crystal, space group, theory, result
C11H8ClN5O7, P-1, r2SCAN+rVV10, effective mass of electrons 4.20 m_0
Zr3Al3Si2, P-62m, r2SCAN, NN Al–Si separation 2.53 Å; NN Zr–Si separation 2.79 Å